{"compound": "the reaction Al(CH3CH(CH3)O)Cl2* → AlCl2* + CH3CH(CH3)O* on Al-terminated γ-TiAl(110)", "method": "RPBE//rev-vdW-DF2", "remark": "this method puts whole depositions too far uphill", "energy of reaction with all species adsorbed separately [eV]": 0.38}
{"compound": "bare Ru(0001)", "system": "reaction Hf(NO3)4 → HfN4O12* (with its ring open) at a full inhibitor layer of (dimethylamino)trimethylsilane (bound by SiMe3(NMe2) → SiC5H14N* + ½ H2; 1.9 per nm²), less one molecule per cell,, 1.57 nm² cell", "method": "optB88-vdW//r2SCAN+rVV10", "remark": "not checked against measurements; other bonds change too", "reaction energy from the separated reactants to the adsorbed products [eV]": -9.50}
{"compound": "*CH₃N(CH₂)CH₂ → *CH₃N(CH)CH₂ + *H over Mo(110)", "method": "optB88-vdW//rev-vdW-DF2", "remark": "not checked against measurements", "energy of reaction with all species adsorbed separately [eV]": -0.37}
{"compound": "amorphous Si₃N₄ surface with 4.3 NH₂ nm⁻² and 4.3 NH nm⁻²", "system": "reaction N-H* + HfCp2Cl2 → N-Hf(C5H5)2Cl* + HCl (HfCp2Cl2 = dichlorobis(cyclopentadienyl)hafnium) at a full inhibitor layer of acetic acid (bound by AcOH + NH2* → C2H3O2* + NH3; 4.3 per nm²), less one molecule per cell,, in-plane cell area 1.16 nm²", "method": "HSE06-D3(BJ)//r2SCAN+rVV10", "remark": "not checked against measurements; a spectator ligand has slipped on or left its metal; its edge-sharing tetrahedra may be unusually reactive; one patch of a glass that a learned potential made; the slab has a lower form", "reaction energy from the separated reactants to the adsorbed products [eV]": 1.74}
{"compound": "the reaction C6H6* → cyclo[CCHCHCHCHCH]* + H* on Si-terminated hexagonal MoSi2(10-11)", "method": "rev-vdW-DF2", "remark": "not checked against measurements", "energy of reaction with all species adsorbed separately [eV]": -0.26}
{"compound": "amorphous HfO₂ film surface with an areal OH density of 6.7/nm²", "system": "reaction O-H* + HfI4 → O-HfI3* + HI at a full inhibitor layer of ethanol (bound by EtOH + OH* → C2H5O* + H2O; 5.9 per nm²), in-plane cell area 1.19 nm²", "method": "HSE06-D3(BJ)//r2SCAN+rVV10", "remark": "not checked against measurements; one patch of a glass that a learned potential made", "reaction energy from the separated reactants to the adsorbed products [eV]": -0.48}
{"compound": "amorphous TiO₂ film surface with an areal OH density of 4.1/nm²", "system": "reaction O-[C6H11]* + MoCl5 → O-MoCl4* + [C6H11]Cl at a full inhibitor layer of 3-hexyne (bound by hexyne + H* → C6H11*; 2.7 per nm²), in-plane cell area 1.46 nm²", "method": "rev-vdW-DF2//r2SCAN+rVV10", "remark": "not checked against measurements; one patch of a glass that a learned potential made", "reaction energy from the separated reactants to the adsorbed products [eV]": -1.26}
{"compound": "α-cristobalite SiO2(101) with 4.9 single silanols per nm²", "system": "reaction O-AlEt2* → O-AlHEt* + CH2=CH2 (β-hydride elimination; following O-H* + AlEt3 → O-AlEt2* + C2H6; the grafted Al is bonded to one O and one OH of the surface), 1.63 nm² cell", "method": "rev-vdW-DF2//r2SCAN+rVV10", "remark": "not checked against measurements", "energy change of reaction, final state = separated products [eV]": 1.54, "reaction energy to separated products at the most favourable site found [eV]": 1.23, "reaction energy ΔE before by-product desorption, products adsorbed [eV]": 1.35, "desorption energy of the gaseous product [eV]": 0.19}